In5N2PAs2 in Imm2 by MACE-MPA-0 (machine-learned potential) -> Debye characteristic temperature from elastic data 256.1 K
Au4AgIn in C2/m by HSE06 -> Debye characteristic temperature from elastic data 155.9 K
SiC3O8 in C2 by r2SCAN -> Debye characteristic temperature from elastic data 743.5 K
Li2MgThTe4 in P2/m by PBEsol -> Debye characteristic temperature from elastic data 197.0 K
Ga3GeSe2 in Immm by PBEsol -> Debye characteristic temperature from elastic data 307.5 K
InRhF6 in R-3 by HSE06 -> Debye characteristic temperature from elastic data 323.3 K
Pb6SSe5 in C2/m by HISS -> Debye characteristic temperature from elastic data 215.8 K
Si4GeSn3 in Pmm2 by MACE-MPA-0 (machine-learned potential) -> Debye characteristic temperature from elastic data 259.6 K
CuAl2AsSe2 in I-4m2 by PBEsol -> Debye characteristic temperature from elastic data 317.0 K
MgYPdGa in F-43m by PBEsol -> Debye characteristic temperature from elastic data 265.2 K
ZnPtO3 in R3c by PBEsol -> Debye characteristic temperature from elastic data 437.6 K
La3SnP4 in Pm-3m by PBEsol -> Debye characteristic temperature from elastic data 291.6 K